First-principles data

DFT-PBEsol run on 3-atom Nb cluster on bare Ta-terminated θ-TaN(0001), lowest total energy among the structures sampled, no cluster-surface reaction (remark: the same calculation in r2SCAN+rVV10 missed its lab check; the program warned about an electronic state) finished: Eb = (E_slab + n E_atom − E_cluster/slab)/n = 7.21 eV
HSE06 ΔSCF on r²SCAN geometries run on amorphous indium-zinc oxide (1:2 In:Zn), O atom (neighbours Zn at 1.92 Å (which has 3 O), Zn at 1.93 Å (4 O), Zn at 1.97 Å (4 O), Zn at 2.13 Å (5 O); 3.31 Å from the defect) at an O vacancy (charge +2; the missing O was bonded to 1 In and 3 Zn; nearest metals Zn at 2.3 Å, In at 2.4 Å, Zn at 2.8 Å, Zn at 2.9 Å and Zn at 3.0 Å) (remark: not checked against measurements; a learned potential made the glass; without the cell's charged background, about 0.2 eV higher per unit of positive charge) finished: O 1s chemical shift in binding energy, referenced to the average of all O sites in the defect-free film = 0.50 eV
HSE06-D3(BJ)//r²SCAN+rVV10 run on hydrogen-terminated germanium (111) with one Ge-H bond per top-layer atom, etch step (*Ge)3GeH + NF2(g) → (*Ge)3Ge• + NHF2(g) (NF2• taking H), computational cell spanning 1.25 nm² in the surface plane (remark: its k-points omit Γ, so the gap may be too wide) finished: lowest unoccupied eigenvalue of the reacted slab, referenced to the vacuum level, with no gas-phase products present = -3.98 eV
HISS run on V_O with added H near the a-HfO2/a-Al2O3 interface, within non-crystalline HfO2, 1.9 Å from interface no. 1 (remark: one site in one model; the defect moves or rebonds away from this site; a lower structure may be missing; the passivant doesn't stay bonded at the defect; a nearby site is lower; a lower state of another sort isn't counted; includes a wider rearrangement of the stack; not checked against measurements) finished: energy change on passivation, atoms exchanged with H2 molecules, Fermi level at midgap of amorphous HfO2 (negative if exothermic) = 0.96 eV
RPBE ΔSCF on r²SCAN+rVV10 geometries run on bare Co(0001) surface, Si atom (bonded to 3 Co of the surface) of reacted SiI4 (split into Si (on Co) and 4 × I (on Co)), adsorbate coverage of 1.19 per nm² (remark: not checked against measurements; other products may be lower) finished: work-function-corrected Si 2p3/2 binding energy shift vs. Si with 4 bonded I neighbours in SiI4 vapour (Φ of the adsorbate-free surface added) = -4.67 eV
r²SCAN molecular dynamics run on α-cristobalite SiO2(101) with 4.9 F per nm², one impact of a neutral 25 eV Ar atom, incident along the normal, on a line that passes 0.67 Å from F 0.9 Å above the top and 1.21 Å from Si 0.6 Å below the top, slab at 0 K, depths below the host's highest atom, negative above it (remark: one trajectory, not a mean) finished: depth of the impinging particle after 54.7 fs of simulation time = -0.71 Å, depth of the impinging particle after 102.6 fs of simulation time = -0.95 Å, depth of the impinging particle after 122.7 fs of simulation time = -1.45 Å, depth of the impinging particle after 141.4 fs of simulation time = -1.99 Å, depth of the impinging particle after 177.4 fs of simulation time = -3.10 Å
r²SCAN+rVV10 + transition-state theory with a kT/h prefactor run on a Si dangling bond (backed by two O and one Si) near the interface of SiO2 on Si(001) (model 2), 0.9 Å into the amorphous SiO2 from interface 1, total charge 0, reaction: Si-Cl + H2O → Si-OH + HCl (remark: one path at one site in one model; not checked against measurements) finished: common logarithm of the forward rate coefficient in s⁻¹, with zero-point correction, at 125 °C = -4.5, common logarithm of the forward rate coefficient in s⁻¹, with zero-point correction, at 400 °C = 2.8, log10(k_rev/s⁻¹) with zero-point energy correction at 125 °C = -8.5, log10(k_rev/s⁻¹) with zero-point energy correction at 400 °C = 0.5
TASK on r²SCAN+rVV10 geometries run on shorted metal/ferroelectric/metal capacitor with a tetragonal BaTiO3 (001) film (space group P4mm) between a SrO-ended SrRuO3(001) bottom contact and a Pd(001) top contact, 17 cation planes with TiO2 terminal layers, cubic perovskite SrRuO3 plus fcc Pd taking the film's in-plane lattice constant, abrupt single-domain, final polarization downward from spontaneous switching of the opposite starting polarity (remark: not checked against measurements; sensitive to spin; a band edge is near the Fermi level in r2SCAN+rVV10, so carriers may spill into the film) finished: through-thickness electric field in the film (positive along P, negative against it) = -1.0 MV/cm
r²SCAN+rVV10 run on bare ZnS(110) of the F4̄3m zinc-blende polymorph, etch step HF(g) → F (on 1 Zn) + H (on 1 S), with the surface's Zn-S parted (HF splitting its H-F bond, starting over Zn and S), simulation cell with a 1.22 nm² cross-section parallel to the surface (remark: not checked against measurements; the product is barely a minimum) finished: activation barrier in the reverse direction = 0.00 eV
HSE06 on r²SCAN geometries run on amorphous gallium-zinc oxide (1:1 Ga:Zn), O atom (bonded to 2 Ga and 1 Zn; 3.69 Å from the defect) at an O vacancy (charge +2; the missing O was bonded to 2 Ga and 1 Zn; nearest metals Ga at 2.0 Å, Ga at 2.1 Å, Zn at 2.1 Å, Ga at 2.2 Å and Ga at 3.2 Å) (remark: such values missed their lab check; a learned potential made the glass; includes a lasting rearrangement of the glass) finished: ¹⁷O NMR quadrupolar coupling parameter C_Q = 6.16 MHz
RPBE ΔSCF on r²SCAN+rVV10 geometries run on bare Pt(111) surface, C atom (bonded to 3 H and C) of intact adsorbed EtSH, adsorbate coverage of 0.94 per nm² (remark: its lab check passed, but had no case like this) finished: EB(C 1s) (EF = 0, calibrated to one experimental line) = 284.42 eV
PBEsol ΔSCF on r²SCAN+rVV10 geometries run on clean (100)-oriented TiN surface, surface Ti atom (bonded to 5 N, and to O of the adsorbate; 0.1 Å above the adsorbate-free surface's top heavy atom; one of 2 alike) beside intact adsorbed SO2, adsorbate coverage of 0.86 per nm² (remark: its lab check passed, but had no case like this) finished: XPS chemical shift of Ti 2p3/2 from the substrate component = 0.49 eV
optB88-vdW//rev-vdW-DF2 run on reaction dmap* + HCOOH* → Hdmap* + HCOO* on Ni(111), Hdmap: 1-dimethylamino-2-propanol, dmap: 1-dimethylamino-2-propoxide (remark: not checked against measurements) finished: reaction energy for separately adsorbed reactants and products = 0.08 eV
PBEsol (partly with r²SCAN force constants) + T-matrix and Boltzmann transport run on wurtzite ZnO (P63mc), K-for-Zn substitution, defects of charge -1 at 1 × 10²⁰ cm⁻³, no scattering by free electrons or holes (remark: the same calculation in r2SCAN missed its lab check on dopants that give free carriers; the defect's scattering is probably a little low) finished: 300 K lattice thermal conductivity k⊥c = 28.6 W m⁻¹ K⁻¹, κph(300 K) along c = 31.9 W m⁻¹ K⁻¹
HISS run on cubic diamond (carbon), substitutional Mn, net spin moment: 2 μB for charge +1, 1 μB for charge 0 (remark: such values missed their lab check) finished: energy released on relaxing charge state +1 from the equilibrium geometry of charge state 0 to its own = 0.06 eV, Huang-Rhys parameter for charge state +1, from the relaxed geometry of charge state 0 = 0.49, energy of the effective phonon mode at charge +1, 1D configuration coordinate for the +1/0 transition = 113 meV, energy released on relaxing charge state 0 from the equilibrium geometry of charge state +1 to its own = 0.06 eV, Huang-Rhys parameter for charge state 0, from the relaxed geometry of charge state +1 = 0.49, energy of the effective phonon mode at charge 0, 1D configuration coordinate for the +1/0 transition = 116 meV
ωB97X-D3(BJ) run on gaseous Cu(nacnac)(PF3)⁺, doublet, cation of: (N,N'-dimethyl-2,4-pentanediiminato)(trifluorophosphine)copper finished: q_Hirshfeld(Cu) = 0.36 e, Hirshfeld charge on the N,N'-dimethyl-2,4-pentanediiminato ligand = 0.51 e, sum of Hirshfeld atomic charges over the PF₃ ligand = 0.12 e, net Hirshfeld spin population at the Cu site = 0.03, Hirshfeld spin population on the N,N'-dimethyl-2,4-pentanediiminato ligand = 0.97, Hirshfeld spin population on the phosphorus trifluoride ligand = 0.00
r²SCAN with HSE06 band edges + a polaron self-interaction correction run on tetragonal perovskite lead(II) titanate, Br_O center, Wyckoff 1b site, 1-fold coordinated by Ti, mean neighbour distance 1.76 Å (remark: this method missed its lab check on levels) finished: zero-phonon line for hole capture in charge state 0 = 2.64 eV, structural relaxation energy after a defect of charge 0 captures a hole = 0.61 eV, mean phonon energy ħω for hole capture at q = 0 = 85 meV, lower bound on the HR factor for hole capture at charge 0 = 7.2, classical NMP hole-capture barrier (initial charge state 0) = 1.69 eV, FWHM at 300 K of the luminescence from hole capture by a centre of charge 0 = 0.56 eV
PBEsol ΔSCF on r²SCAN+rVV10 geometries run on monoclinic HfO2(-111) fluorinated to 18.3 F atoms/nm², surface F atom (bonded to 2 Hf; 0.4 Å below the adsorbate-free surface's top heavy atom; one of 2 alike) beside adsorbed atomic O, adsorbate coverage of 0.76 per nm² (remark: its lab check passed, but had no case like this; the surface is metastable, as it has a lower form; a bond of the surface opens) finished: F 1s binding energy (referenced to the vacuum level of the adsorbate-free surface, calibrated to one measured line) = 691.98 eV
BEEF-vdW on rescaled rev-vdW-DF2 geometries run on W in place of one Si atom 0.7 Å below the Si/Ti-terminated TiSi(210) surface, axes b < c < a (remark: the same calculation in rev-vdW-DF2 missed its lab check on pure metals) finished: reaction energy ΔE for host + W(s) → W-substituted host + Si(s) = 3.09 eV, seg. energy (ref. like site at depth 5.0 Å, negative favors this site) = -0.16 eV
DFT-PBEsol run on hydroxylated monoclinic ZrO2(001) slab carrying 7.5 bridging OH groups per square nanometer, band of the Zr-O stretch of OH bonded to two Zr (mixed with the bend of OH bonded to two Zr; one mode per cell) at the reacting site after the step O-H* + MoO2Cl2 → O-MoO2Cl* + HCl, cell covering 1.1 square nanometres (remark: not checked against measurements; the product may have lower forms; less sure, as it couples to atoms that were held) finished: per-cell infrared absorption intensity for light polarized normal to the surface = 6.4 km/mol
RPBE//rev-vdW-DF2 run on reaction Ru(EtCp)(dmpd)* → Ru(CH3C(CH)CHC(CH2)CH3)(EtCp)* + H* on Ru(10-15) precovered with 5.9 CO per nm², 1.69 nm² cell, dmpd: 2,4-dimethylpentadienyl (remark: the barrier may be too high, as the path starts above the reactants' lowest state; the top lies below the separated reactants or products) finished: coverage-induced shift of the transition-state energy from its clean-surface value, both relative to the gas phase = 1.42 eV
harmonic transition-state theory on RPBE//rev-vdW-DF2 run on elementary step Mo(CH3NCH2)* → CH3NCH2* + Mo* on an Si-terminated Mo3Si(110) slab carrying 17.7 preadsorbed Si per nm², 1.35 nm² of surface per periodic cell (remark: the surface itself rearranges; an adsorbed state may be short-lived; the barrier may be too high, as the path starts above the reactants' lowest state; the search may have missed a lower arrangement of the layer; only an estimate, as no saddle converged) finished: log10(k_rev/s⁻¹) at 300 °C, per site at unit coverages = 0.4
hybrid DFT (HSE06) run on tin substituting for indium together with added fluorine near the amorphous HfO2/amorphous In2O3 interface, within non-crystalline In2O3, 3.0 Å from interface no. 1 (remark: one site in one model; includes a wider rearrangement of the stack; not checked against measurements) finished: energy change on passivation, atoms exchanged with F2 molecules, Fermi level at midgap of amorphous In2O3 (negative if exothermic) = -1.37 eV, energy change on passivation from HF, evolving 1/2 H2, with the Fermi level at midgap of amorphous In2O3 (exothermic < 0) = 1.53 eV
rev-vdW-DF2 run on a-InGaZnO4 terminated by OH at an areal density of 6.9 nm⁻², band of the bend of OH bonded to Ga and In (the higher in wavenumber of 2 such; one mode per cell) at the reacting site after the step O-H* + O-MoO2Cl* → (O)2MoO2* + HCl (earlier: MoO2Cl2 binds at O-H and loses Cl as HCl), cell covering 1.2 square nanometres (remark: not checked against measurements; one small patch, and a learned potential made the glass; the product may have lower forms) finished: per-cell infrared absorption intensity for light polarized normal to the surface = 2.9 km/mol